We ran r²SCAN on L12 Zr3Al and found that its avg. Bader charge (Zr) is 0.42 e and its avg. Bader charge (Al) is -1.26 e.
When Hf3Fe2Zn (space group #123) is calculated with r²SCAN, the avg. Bader charge (Hf) is 1.23 e, the avg. Bader charge (Fe) is -1.32 e and the avg. Bader charge (Zn) is -1.06 e.
We ran r²SCAN on Mg2Ir2Ga (space group #127) and found that its avg. Bader charge (Mg) is 1.60 e, its avg. Bader charge (Ir) is -1.78 e and its avg. Bader charge (Ga) is 0.36 e.
We ran r²SCAN on RbTl3(SeO4)2 (space group #164) and found that its avg. Bader charge (Rb) is 0.89 e, its avg. Bader charge (Tl) is 0.83 e, its avg. Bader charge (Se) is 2.95 e and its avg. Bader charge (O) is -1.16 e.
When Ca2Ir3CuGe4 (space group #115) is calculated with r²SCAN, the avg. Bader charge (Ca) is 1.44 e, the avg. Bader charge (Ir) is -1.24 e, the avg. Bader charge (Cu) is 0.00 e and the avg. Bader charge (Ge) is 0.21 e.
We ran r²SCAN on Ag5(PO4)Se (space group P4/nmm) and found that its avg. Bader charge (Ag) is 0.49 e, its avg. Bader charge (P) is 3.84 e, its avg. Bader charge (O) is -1.47 e and its avg. Bader charge (Se) is -0.42 e.
We ran r²SCAN on ScZrRu (space group #46) and found that its avg. Bader charge (Sc) is 1.39 e, its avg. Bader charge (Zr) is 0.85 e and its avg. Bader charge (Ru) is -2.24 e.
When Ti2Se3 (space group #163) is calculated with r²SCAN, the avg. Bader charge (Ti) is 1.57 e and the avg. Bader charge (Se) is -1.05 e.